Within r2SCAN0, BaScLiTe3 (P21/m) is found to have a calculated smallest direct gap of 2.165 eV.

Within vdW-DF2, ScCuAl$_{4}$Ge$_{2}$ (R$\bar{3}$m) (sheared by +3.6% between the [0001] and [11$\bar{2}$0] axes) is found to have a density of states within about 0.2 eV of the Fermi level of 0.212 states/eV per atom.